Within HSE06@PBE, the (1 0 0) surface of Si2CN4 in No. 41 (13.8 Å film) is found to have a calculated band gap Eg of 5.16 eV.
Within DFT (LDA), GeBi2Te4 in No. 160 (remark: doubtful: the k-points may have missed a band edge, or a crossing of bands) is found to have a calculated band gap Eg of 0.33 eV. Measurements on GeBi2Te4 (R-3m) find a band gap of 0.18 eV.
A sheet of ScSbSe2Te in R3m (1 layer) was studied in DFT-HSE06, where its calculated band gap Eg equals 1.67 eV.
Ba2AlTaO6 (barium aluminum tantalate) in No. 123 was studied in PBE0@PBE, where its calculated band gap Eg equals 3.52 eV.
Within revPBE+D3, β-silicon nitride in No. 176 is found to have a calculated band gap Eg of 4.30 eV. Experiment gives Si3N4 (amorphous) a band gap of 5.0 eV (stoichiometric).
Within HSE06@PBE, ordered Mg0.25Cd0.25Hg0.25Zn0.25Te in No. 82 is found to have a calculated band gap Eg of 1.67 eV.
The (1 0 0) surface of α-LiSiNO (10.4 Å film) was studied in HSE06@PBE, where its calculated band gap Eg equals 5.10 eV.
ordered Hf0.5Zr0.5SiO4 in No. 82 was studied in DFT (LDA), where its calculated band gap Eg equals 4.17 eV.
GaIn2PAs2 in No. 8 was studied in PBE0@PBE, where its calculated band gap Eg equals 1.58 eV.
The (0 1 0) surface of CdP4 (cadmium tetraphosphide) in No. 14 (5.1 Å film) was studied in DFT-HSE06 (remark: doubtful: the cells may differ in a second way, such as a distortion that only some of them made, so their differences needn't come from the stated change), where its calculated band gap Eg equals 0.67 eV. When bulk CdP4 (monoclinic, P21/c) is measured, the optical gap is 1.0 eV (polycrystal, 300 K, optical absorption edge).
Sc3BTl in No. 221 was studied in DFT-PBE, where its calculated band gap Eg equals 0.00 eV.
Within HSE06@PBE, the (1 1 0) surface of cubic gallium arsenide (6.1 Å film) is found to have a calculated band gap Eg of 0.90 eV. In the lab, bulk GaAs (sphalerite, F-43m) shows a band gap of 1.42 eV (298 K).